Calculated properties

1. ordered Hg0.5Zn0.5Te (R3m, no. 160), (0001) plane strained biaxially by +1.2%: DFT (PBE) lowest optical phonon at the zone centre (negative if imaginary) 43.17 cm⁻¹
2. Hf3Si3N8 (R-3m): PET-OMAD-S (machine-learned potential) lowest optical phonon at the zone centre (negative if imaginary) -36.85 cm⁻¹
3. GaCu (P4/mmm, no. 123): PET-MAD-S 1.6 (machine-learned potential) lowest optical phonon at the zone centre (negative if imaginary) 127.0 cm⁻¹
4. ordered InSe0.75S0.25 (P3m1, no. 156): PBE+D3(BJ) lowest optical phonon at the zone centre (negative if imaginary) 20.64 cm⁻¹
5. PbZnPAs (P3m1, no. 156): DFT (PBEsol) lowest optical phonon at the zone centre (negative if imaginary) 33.40 cm⁻¹
6. MoNbCSi (R3m, no. 160): PET-MAD-S 1.6 (machine-learned potential) lowest optical phonon at the zone centre (negative if imaginary) 184.2 cm⁻¹
7. ZnMoTa2 (Fm-3m, no. 225): r2SCAN meta-GGA lowest optical phonon at the zone centre (negative if imaginary) 122.2 cm⁻¹
8. FeMn (P-6m2, no. 187): r2SCAN meta-GGA lowest optical phonon at the zone centre (negative if imaginary) 204.7 cm⁻¹
9. double perovskite NbScBa2O6: DFT (PBEsol) lowest optical phonon at the zone centre (negative if imaginary) 85.44 cm⁻¹, mean electronic relative permittivity 5.252, long-wavelength refractive index (mean over directions) 2.292, birefringence (extraordinary less ordinary index) 0.000
10. HfSTe, 2D form, in-plane ε_xx = ε_yy = -1.2%: PET-MAD-S 1.6 (machine-learned potential) lowest optical phonon at the zone centre (negative if imaginary) 95.68 cm⁻¹
11. TiMoRh3Co3 (P-4m2): MACE-MPA-0 (machine-learned potential) lowest optical phonon at the zone centre (negative if imaginary) 131.4 cm⁻¹
12. brookite TiO2 (Pbca, no. 61), (100) plane strained biaxially by +3%: GFN1-xTB (tight binding) lowest optical phonon at the zone centre (negative if imaginary) 79.20 cm⁻¹
13. MgCdTe2 (P-4m2): PBE+D3(BJ) lowest optical phonon at the zone centre (negative if imaginary) 43.04 cm⁻¹
14. AgSrOF (P4/nmm, no. 129), at a pressure of 4 GPa: DFT (PBE) lowest optical phonon at the zone centre (negative if imaginary) -151.4 cm⁻¹
15. CsCl-type RuSi, +3% (110) biaxial strain, out-of-plane dimension fixed: DFT (PBEsol) lowest optical phonon at the zone centre (negative if imaginary) 151.2 cm⁻¹
16. ordered HgS0.5Se0.5 (P3m1, no. 156): DFT (PBEsol) lowest optical phonon at the zone centre (negative if imaginary) 22.12 cm⁻¹
17. KNaLi2Se2 (P4mm), -2% biaxial strain in the (001) plane: DFT (PBE) lowest optical phonon at the zone centre (negative if imaginary) 81.65 cm⁻¹, mean electronic relative permittivity 4.290, long-wavelength refractive index (mean over directions) 2.071, birefringence (extraordinary less ordinary index) -0.029
18. Sn2AlLiO6 (R3, no. 146): MACE-MPA-0 (machine-learned potential) lowest optical phonon at the zone centre (negative if imaginary) 138.6 cm⁻¹
19. ω-Ti, at a pressure of 2 GPa: PET-OMAD-S (machine-learned potential) lowest optical phonon at the zone centre (negative if imaginary) 124.6 cm⁻¹
20. ordered In0.5Al1.5O3 (R3, no. 146): SevenNet-l3i5+D3(BJ) (machine-learned potential) lowest optical phonon at the zone centre (negative if imaginary) 181.4 cm⁻¹
21. CaZnTe2 (R-3m): vdW-DF-cx lowest optical phonon at the zone centre (negative if imaginary) 69.23 cm⁻¹
22. AlB2 (P6/mmm), -4.5% biaxial strain in the (0001) plane: DFT (PBE) lowest optical phonon at the zone centre (negative if imaginary) 333.6 cm⁻¹
23. alpha-Co (P63/mmc, no. 194), (0001) plane strained biaxially by +1.2%: DFT (PBEsol) lowest optical phonon at the zone centre (negative if imaginary) 160.0 cm⁻¹
24. NbScO4 (Cmmm, no. 65), +1.5% axial strain along [100] at fixed cross-section: DFT (PBE) lowest optical phonon at the zone centre (negative if imaginary) -142.9 cm⁻¹